First-principles data

When orthorhombic Co5Al6 (Immm, orthorhombic) is calculated with TM (remark: doubtful: it includes the strain energy of another functional's geometry), the formation energy is -0.52 eV per atom.

When CrSi (P213) is calculated with MACE-MPA-0 (machine-learned potential), the formation energy is -0.31 eV per atom. Experiment gives it a formation enthalpy of -53.3 kJ/mol (298 K, Knudsen effusion mass spectrometry).